At the HSE12 level, the (1 1 0) surface plane of Au5 Hf1 Zn4 [No. 123] (8.8 Å thick film) shows a DOS near E_F (about ±0.2 eV) of 0.301 states/eV per atom.

According to MS0, ordered Ba0.5Ca0.5 [No. 129] has a DOS near E_F (about ±0.2 eV) of 0.875 states/eV per atom and an average band velocity magnitude at E_F of 2.403 10⁵ m/s.

According to r2SCAN, the (0 0 1) surface plane of Ni1 S1 Se1 [No. 198] (8.5 Å thick film) has a DOS near E_F (about ±0.2 eV) of 0.632 states/eV per atom.

At the HSE06 level, the (11-20) surface plane of Ca1 Pt4 Sn2 Y1 [No. 187] (4.5 Å thick film) (remark: doubtful) shows a DOS near E_F (about ±0.2 eV) of 0.472 states/eV per atom.

According to r2SCAN+SOC, the (110) surface of Ti3Ru2Pt [P4/mmm] (6.6 Å film) has a DOS near E_F (about ±0.2 eV) of 0.586 states/eV per atom.

According to r2SCAN, the (001) surface of Hf2Mo2C3 [C2/m] (15.6 Å film) has a DOS near E_F (about ±0.2 eV) of 0.454 states/eV per atom.

At the r2SCAN+SOC level, the (100) surface of Ti2Pt2Pd [P4/mbm] (14.6 Å film) shows a DOS near E_F (about ±0.2 eV) of 0.800 states/eV per atom.

According to rev-vdW-DF2, the (010) surface of Sc5As4Se [Immm] (10.8 Å film) has a DOS near E_F (about ±0.2 eV) of 0.250 states/eV per atom.